First-principles data

the reactant complex of the gas-phase ligand exchange NbCp(CO)4 + AlCl3 → NbCl(CO)4 + AlCpCl2, singlet by r2SCAN-D4//ωB97X-D3(BJ) (remark: not checked against measurements) → enthalpy relative to the separated reactants at 298 K -73.4 kJ mol⁻¹
reactant complex of the gas-phase protolysis Rh(acac)(cod) + (CH3)2NNH2 → Rh(CH3N(CH3)NH)(cod) + Hacac, singlet; Hacac: acetylacetone (enol), acac: acetylacetonate, cod: 1,5-cyclooctadiene by r2SCAN-D4//ωB97X-D3(BJ) (remark: not checked against measurements) → enthalpy relative to the separated reactants at 298 K -23.0 kJ mol⁻¹
product complex of the gas-phase ligand exchange Pt(MeCp)(CH3)3 + TiCl4 → Pt(MeCp)(CH3)2Cl + Ti(CH3)Cl3, in the singlet electronic state by ωB97M-V//ωB97X-D3(BJ) (remark: not checked against measurements) → enthalpy relative to the separated reactants at 298 K 24.5 kJ mol⁻¹
pre-reaction adduct of RuOF4 and CH3CH(CH3)OH on the gas-phase protolysis path yielding RuO(CH3CH(CH3)O)F3 + HF, in the singlet electronic state by r2SCAN-D4//ωB97X-D3(BJ) (remark: not checked against measurements) → enthalpy relative to the separated reactants at 298 K -67.8 kJ mol⁻¹